First-principles data

At the ωB97X-D3(BJ) level, the reactant complex of the gas-phase ligand exchange WCl6 + AlI3 → WCl5I + AlClI2 (singlet) shows a scissile W–Cl bond distance of 2.48 Å, a bond order (Mayer) of the W–Cl bond broken on going from reactants to products of 0.65, a scissile Al–I bond distance of 2.47 Å, a bond order (Mayer) of the Al–I bond broken on going from reactants to products of 1.13, a W-I bond distance (bond that forms during the reaction) of 4.65 Å and a Mayer bond order of the new W–I bond made by the reaction of 0.04. At the ωB97X-D3(BJ) level, the reactant-side complex (gas-phase ligand exchange, WOCl4 + AlH(CH3)2 → WH(O)Cl3 + Al(CH3)2Cl) (in the singlet electronic state) shows a scissile W–Cl bond distance of 2.28 Å, a bond order (Mayer) of the W–Cl bond broken on going from reactants to products of 1.17, a scissile Al–H bond distance of 1.83 Å, a bond order (Mayer) of the Al–H bond broken on going from reactants to products of 0.28, a W-H bond distance (bond that forms during the reaction) of 1.83 Å and a Mayer bond order of the new W–H bond made by the reaction of 0.62. According to ωB97X-D3(BJ), the transition structure of the gas-phase WCl5 + Si(OH)(NH2)3 → W(OSi(NH2)3)Cl4 + HCl reaction (doublet path; second reactant: a molecular model of a silanol on nitride; surface modeled: silicon nitride) has a bond-breaking W···Cl distance of 2.62 Å, a Mayer bond order of the scissile tungsten–chlorine bond of 0.49, a bond-breaking H···O distance of 1.29 Å, a Mayer bond order of the scissile hydrogen–oxygen bond of 0.30, a W···O separation in the nascent bond of 1.93 Å and a Mayer bond order of the forming W-O bond of 0.87. At the ωB97X-D3(BJ) level, the WO2Cl2 + Zn(C2H5)2 → WO2(C2H5)Cl + Zn(C2H5)Cl ligand-exchange transition state in the gas phase (singlet PES) shows a bond-breaking W···Cl distance of 2.28 Å, a Mayer bond order of the scissile tungsten–chlorine bond of 1.05, a bond-breaking Zn···C distance of 1.98 Å, a Mayer bond order of the scissile zinc–carbon bond of 0.87, a W···C separation in the nascent bond of 3.09 Å and a Mayer bond order of the forming W-C bond of 0.14. At the ωB97X-D3(BJ) level, gaseous WCl4⁻ (quartet, anion of: tungsten tetrachloride) shows a r(W-Cl) (center to ligand) of 2.343 Å, a smallest Cl–W–Cl bond angle of 90 deg and a largest ∠Cl–W–Cl of 122 deg. According to PBE0-D3(BJ), gaseous WCl6 has a distance from the central W to the ligand Cl atom of 2.282 Å, an IAO partial charge of the central W atom of 1.34 e and a QTAIM charge on the central W of 2.61 e. At the ωB97X-D3(BJ) level, the ligand redistribution WOCl4(g) + Zn(C2H5)2(g) → WO(C2H5)Cl3(g) + Zn(C2H5)Cl(g) shows a reacting W-Cl bond length in reactant 1 of 2.28 Å, a Mayer bond order (MBO) of the reactive W–Cl bond in the first reactant of 1.10, a Hirshfeld charge of W in the first reactant of 0.69 e, a length of the reacting Zn–C bond in the second reactant of 1.96 Å, a BO_Mayer(Zn–C) of the reacting bond in reactant 2 of 0.97 and a Hirshfeld charge at the Zn center of the second reactant of 0.48 e. According to ωB97X-D3(BJ), an intermediate of the gas-phase ligand exchange WOCl4 + Al(CH3)3 → WO(CH3)Cl3 + Al(CH3)2Cl (singlet, with both the old and the new bonds) has a scissile W–Cl bond distance of 2.47 Å, a bond order (Mayer) of the W–Cl bond broken on going from reactants to products of 0.62, a scissile Al–C bond distance of 2.06 Å, a bond order (Mayer) of the Al–C bond broken on going from reactants to products of 0.65, a W-C bond distance (bond that forms during the reaction) of 2.52 Å and a Mayer bond order of the new W–C bond made by the reaction of 0.47.